DFT results

the gas-phase unimolecular decomposition of the RuCl₃(OH) cation to the RuCl₃ cation and neutral OH was studied in ωB97M-V//ωB97X-D3(BJ) (remark: not checked against measurements), where its fragmentation energy at 0 K equals 2.66 eV.
Within ωB97M-V//ωB97X-D3(BJ), the RuI(CO)₂ + I⁺ dissociation channel of isolated RuI₂(CO)₂⁺ (remark: not checked against measurements; includes a large, rough spin-orbit shift) is found to have a fragmentation energy at 0 K of 3.67 eV.
MoF₅(NCO)⁻(g) → MoF₅(g) + NCO⁻(g) was studied in ωB97M-V//ωB97X-D3(BJ) (remark: not checked against measurements; far from the other functionals; a structure keeps a stray imaginary mode), where its fragmentation energy at 0 K equals 3.14 eV.
Within ωB97M-V//ωB97X-D3(BJ), the GeO + Cl⁺ dissociation channel of isolated GeOCl⁺ (remark: not checked against measurements) is found to have a fragmentation energy at 0 K of 4.85 eV.